DFT results

* monoclinic Fe2Ni3 (C2/m): DFT (r2SCAN) magnetization 1.67 T, spin polarisation P(EF) -59 %; vs expt.: Fe0.4Ni0.6 (alloy, Fm-3m): saturation moment per atom 1.45 μB